DFT results

## am-HfO2 with a surface F concentration of 6.7 at./nm², surface Hf atom (bonded to 5 O and F, and to Cl of the adsorbate; 3.4 Å below the adsorbate-free surface's top heavy atom) beside reacted Si2Cl6 (split into Cl5FSi2 (with F from the slab, on Hf) and Cl (on Hf)), 0.84 nm⁻² coverage
HSE06 ΔSCF on r2SCAN+rVV10 geometries results
remark: its lab check passed, but had no case like this; one small patch, and a learned potential made the glass; the surface is metastable, as it has a lower form; its calibration, in a metal, may not carry over; other products may be lower; less sure for a transition metal in a compound
Hf 4f7/2 BE (vs. E_vac of the adsorbate-free surface, one-point calibration to experiment): 22.60 eV